Computed values

Task: estimate the PET-OMat-S (machine-learned potential) result for Pt2Zr2Sr (space group I4/mmm).
Answer: formation energy -0.8 eV per atom

Q: What does vdW-DF2 give for SnRh2Y (space group I4/mmm)?
A: The volume per atom is 20 Å³/atom.

Task: estimate the GGA-PBEsol result for CuLiTi4 (space group Cmmm).
Answer: lowest q = 0 optical phonon frequency ν_opt (minus sign if imaginary) 132.0 cm-1

Task: estimate the GW (G₀W₀@r2SCAN) result for C2H3AgClN (space group P21/m) (under 4.5 GPa).
Answer: calculated direct band gap 5.080 eV